1. non-crystalline Ga-Zn oxide of metal composition Ga:Zn = 1:1, Ga atom (neighbours O at 1.86, 1.87, 1.91 and 2.01 Å; nearest metal Zn at 2.91 Å; 5.91 Å from the defect) at an O vacancy holding one H (charge 0; as H on metal; the missing O was bonded to 2 Ga and 1 Zn; nearest metals Ga at 1.8 Å, Zn at 2.0 Å, Ga at 2.9 Å, Zn at 3.0 Å and Zn at 3.1 Å): LAK on r2SCAN geometries (remark: not checked against measurements; a learned potential made the glass; the isotropic part lacks core polarization; this form is never the stable one in HSE06) isotropic ⁶⁹Ga hyperfine coupling 50.7 MHz, principal ⁶⁹Ga hyperfine value (smallest in size) 48.2 MHz, principal ⁶⁹Ga hyperfine value (middle in size) 48.4 MHz, principal ⁶⁹Ga hyperfine value (largest in size) 55.5 MHz